First-principles data

1. Ir(111)-(2×2) with 0.25 ML of O in fcc sites, Si atom (bonded to H and 3 C) of intact adsorbed SiHMe3, at a coverage of 0.98/nm²: r2SCAN on r2SCAN+rVV10 geometries (remark: at best metastable, as a reacted form is lower) ground-state Bader charge of Si 2.71 e, Si Bader charge (core-hole state, incl. hole charge) 1.65 e, Bader electron gain ΔN of the adsorbate in response to core ionization (overestimates the transferred charge) 0.55
2. Si(100)-(2×1), with one H on each dimer atom, surface Si atom (bonded to 3 Si, and to Ti of the adsorbate; 0.2 Å above the adsorbate-free surface's top heavy atom) beside the adsorbed product of the step Si-H* + Ti(NMe2)4 → Si-Ti(NMe2)3* + HNMe2, coverage 0.85 per nm²: r2SCAN on r2SCAN+rVV10 geometries (remark: the product may have lower forms) ground-state Bader charge of Si -0.18 e, Si Bader charge (core-hole state, incl. hole charge) -1.32 e
3. surface of dried amorphous SiO$_2$, with exposed Si atoms under strain and 1.4 free OH per square nanometre, surface Si atom (bonded to 3 O, and to F of the adsorbate; 1.7 Å below the adsorbate-free surface's top heavy atom) beside reacted NF3 (split into FNO (with O from the slab, with no bond to the surface) and 2 × F (on Si)), at a coverage of 0.69/nm²: r2SCAN on r2SCAN+rVV10 geometries (remark: one small patch, and a learned potential made the glass; the surface is metastable, as it has a lower form; other products may be lower) ground-state Bader charge of Si 3.23 e, Si Bader charge (core-hole state, incl. hole charge) 3.48 e
4. beta-silicon nitride, defect pair of a substitutional C impurity at the Si site and interstitial H, charge state +1: r²SCAN Bader atomic charge at a single Si site (distance to defect centre: 3.2 Å) 3.07 e, Bader atomic charge at a single Si site (distance to defect centre: 3.3 Å) 3.08 e, Bader atomic charge at a single Si site (distance to defect centre: 3.5 Å) 3.08 e